Calculated properties

NaIrS₂ [P3m1] was studied in PBEsol, where its ΔEf equals -0.66 eV/atom.
Within SCAN, CuAgAl₂Se₄ [I4̄] (remark: doubtful: it includes the strain energy of another functional's geometry) is found to have a ΔEf of -0.70 eV/atom.
Cu2Al [P4/nmm] was studied in PET-OMat-S (machine-learned potential), where its ΔEf equals -0.06 eV/atom. Experimentally, Cu2Al (phase not stated) has a formation enthalpy of -16.5 kcal/mol (298 K).
Within r2SCAN, Ir₄Pd₂In₅Ga [I4/mmm] is found to have a ΔEf of -0.32 eV/atom.
Within OFR2, Pd₃Au [I4/mmm] is found to have a ΔEf of -0.05 eV/atom.
Within LDA, Rb₂NaRhI₄Br₂ [C2/m] is found to have a ΔEf of -1.32 eV/atom.
BaCu₃ [R3̄m] was studied in r2SCAN, where its ΔEf equals -0.03 eV/atom.
Within HSE06, PbSi₄C₃Ge₂ [Cm] is found to have a ΔEf of 0.38 eV/atom.
CaYSe₂ [R3̄m] was studied in HSE06 (remark: doubtful: it includes the strain energy of another functional's geometry), where its ΔEf equals -2.07 eV/atom.
In₅AsSb₄ [I4̄m2] was studied in PET-OMAD-S (machine-learned potential), where its ΔEf equals -0.09 eV/atom.
Cu₂CdPbS₄ [I4̄2m] was studied in PET-MAD-S 1.6 (machine-learned potential), where its ΔEf equals -0.45 eV/atom.
Within SevenNet-l3i5+D3(BJ) (machine-learned potential), MgGeTeO6 [P312] is found to have a ΔEf of -1.71 eV/atom.
MoFe₂Al [Fm3̄m] was studied in RPA@PBEsol (remark: not the ground state; doubtful: it includes the strain energy of another functional's geometry), where its ΔEf equals -0.11 eV/atom.
Ge₃C [Imm2] was studied in LDA (remark: doubtful: it includes the strain energy of another functional's geometry), where its ΔEf equals 0.66 eV/atom.
Within optB88-vdW, Ti₂TaW₃ [P3m1] (remark: doubtful: it includes the strain energy of another functional's geometry) is found to have a ΔEf of -0.06 eV/atom.
LaRhGa₅ [P4/mmm] was studied in PET-OMAD-S (machine-learned potential), where its ΔEf equals -0.58 eV/atom.
Within BLYP, Sr₂ZnNBi [P2₁/m] (remark: doubtful: it includes the strain energy of another functional's geometry) is found to have a ΔEf of -0.72 eV/atom.
LaScNiCu [Amm2] was studied in HSE06 (remark: doubtful: it includes the strain energy of another functional's geometry), where its ΔEf equals -0.25 eV/atom.
Y2Al [I4/mcm] was studied in LDA (remark: doubtful: it includes the strain energy of another functional's geometry), where its ΔEf equals -0.19 eV/atom.
Within PET-OMat-S (machine-learned potential), Ta₂Cu₂Si₂AsP [P4mm] is found to have a ΔEf of -0.32 eV/atom.
CsF₃ [R3̄m] was studied in PET-MAD-S 1.6 (machine-learned potential), where its ΔEf equals -1.61 eV/atom.
MgHg2Zn5Se8 [P3m1] was studied in PET-OMAD-S+D3(BJ) (machine-learned potential), where its ΔEf equals -0.53 eV/atom.
CaIn₂PbBr₆ [R3] was studied in LDA (remark: doubtful: it includes the strain energy of another functional's geometry), where its ΔEf equals -1.32 eV/atom.
Within WC, LaAuCu₄ [F4̄3m] is found to have a ΔEf of -0.28 eV/atom.